DFT results

As measured, unstrained Ag3Sn (Pmmn) has a band gap of 0 eV (a metal, no gap). At the HSE06 level, epsilon-Ag₃Sn (uniaxially strained by +1.5% along [010], zero transverse strain) shows a computed VBM–CBM gap of 0.00 eV.

According to HSE06, Ga₇PSb₆ (space group I-4m2) (cell parameters taken from Al₇PSb₆) has a computed VBM–CBM gap of 0.65 eV.

According to HSE12+SOC, CdHg₃Se₃Te (space group R3m) has a computed VBM–CBM gap of 0.26 eV.

Experimentally, Si0.5Ge0.5 (alloy, amorphous) has an optical gap of 1.43 eV (film, hydrogenated a-Si,Ge:H, about 50 at.% Ge, magnetron sputtered, Tauc plot). According to HSE06, ordered Si₀.₅Ge₀.₅ (space group P-4m2) (uniaxially strained by +3% along [100]) has a computed VBM–CBM gap of 0.72 eV.